First-principles data

When Li$_{2}$NbTaO$_{6}$ (lithium niobium tantalum oxide) (space group R$\bar{3}$) (R$\bar{3}$ ordering, 100% unlike pairs) is calculated with DFT (PBEsol) (remark: doubtful: it includes the strain energy of another functional's geometry), the ΔE relative to the R3 configuration is 0.369 meV per atom.
We ran DFT (PBE) on Al$_{3}$GaO$_{6}$ (aluminum gallium oxide) (space group R$\bar{3}$) and found that its ΔE relative to the R3 configuration is 1.290 meV per atom.
We ran DFT (r2SCAN) on CdMnTi2O6 (space group R-3) (R-3 order with 100% unlike pairs) (remark: doubtful: it includes the strain energy of another functional's geometry) and found that its ΔE relative to the R3 configuration is 4.182 meV per atom.
We ran PBEsol+D3(BJ) on InGaAl2O6 (space group R32) (R32 order with 0% unlike pairs) (remark: doubtful: it includes the strain energy of another functional's geometry) and found that its ΔE relative to the R3 configuration is 2.999 meV per atom.
We ran revPBE on Ga$_{3}$AlO$_{6}$ (gallium aluminum oxide) (space group R32) (R32 ordering, 50% unlike pairs) (remark: doubtful: it includes the strain energy of another functional's geometry) and found that its ΔE relative to the R3 configuration is 6.240 meV per atom.
We ran SevenNet-l3i5 (machine-learned potential) on KLiNb$_{2}$O$_{6}$ (potassium lithium niobium oxide) (space group R3m) (R3m ordering, 40% unlike pairs) and found that its ΔE relative to the R3 configuration is 284.1 meV per atom.
When In$_{3}$ScO$_{6}$ (indium scandium oxide) (space group R$\bar{3}$) (R$\bar{3}$ ordering, 50% unlike pairs) is calculated with PW91 (remark: doubtful: it includes the strain energy of another functional's geometry), the ΔE relative to the R3 configuration is 1.328 meV per atom.
We ran MACE-MPA-0 (machine-learned potential) on In3GaO6 (space group R-3) (R-3 order with 50% unlike pairs) and found that its ΔE relative to the R3 configuration is 6.493 meV per atom.
When Sc$_{2}$InGaO$_{6}$ (scandium indium gallium oxide) (space group R$\bar{3}$) (R$\bar{3}$ ordering, 100% unlike pairs) is calculated with DFT (PBE) (remark: doubtful: it includes the strain energy of another functional's geometry), the ΔE relative to the R3 configuration is 7.908 meV per atom.
We ran DFT (r2SCAN) on Ga$_{3}$ScO$_{6}$ (gallium scandium oxide) (space group R32) and found that its ΔE relative to the R3 configuration is 9.541 meV per atom.
We ran DFT (PBE) on InGa$_{3}$O$_{6}$ (indium gallium oxide) (space group R32) (remark: doubtful: it includes the strain energy of another functional's geometry) and found that its ΔE relative to the R3 configuration is 19.70 meV per atom.
When Na2 Nb1 O6 Sb1 (space group R$\bar{3}$) (R$\bar{3}$ ordering, 0% unlike pairs) is calculated with DFT (PBE), the ΔE relative to the R3 configuration is -41.90 meV per atom.
We ran DFT-LDA on ScAl$_{3}$O$_{6}$ (scandium aluminum oxide) (space group R$\bar{3}$) (remark: doubtful: it includes the strain energy of another functional's geometry) and found that its ΔE relative to the R3 configuration is 13.76 meV per atom.
When Mg2 O6 Si1 Ti1 (space group R$\bar{3}$) (R$\bar{3}$ ordering, 0% unlike pairs) is calculated with hybrid DFT (HSE06) (remark: doubtful: it includes the strain energy of another functional's geometry), the ΔE relative to the R3 configuration is 3.726 meV per atom.